DFT (r2SCAN) predicts that Al4N2PAs (Pm) has a mean first-shell distance at the Al site of 2.069 Å.
DFT (r2SCAN) gives LaAlSe2 (P21/m) a mean first-shell distance at the Al site of 2.427 Å.